DFT results

formula; symmetry; method; result
K4GaBr5; I4; PET-MAD-S 1.6 (machine-learned potential); "Hill shear modulus 7.83 GPa; Young's modulus (Voigt–Reuss–Hill average) 19.90 GPa; C11 31.32 GPa; C12 7.49 GPa; C13 4.49 GPa; C33 34.70 GPa"
rhombohedral Ni₅Pd; R32, rhombohedral; SevenNet-l3i5 (machine-learned potential); "Hill shear modulus 62.80 GPa; Young's modulus (Voigt–Reuss–Hill average) 170.4 GPa; C11 280.0 GPa; C12 164.7 GPa; C13 140.2 GPa; C33 339.8 GPa"
rhombohedral LiRuSb₂O₆; R3, rhombohedral; GGA-PBEsol; "Hill shear modulus 37.08 GPa; Young's modulus (Voigt–Reuss–Hill average) 95.09 GPa; C11 194.3 GPa; C12 90.25 GPa; C13 62.80 GPa; C33 50.78 GPa"
tetragonal ScIn₂AlN₄; I4̄, tetragonal; r²SCAN; "Hill shear modulus 63.34 GPa; Young's modulus (Voigt–Reuss–Hill average) 167.5 GPa; C11 203.8 GPa; C12 132.7 GPa; C13 133.4 GPa"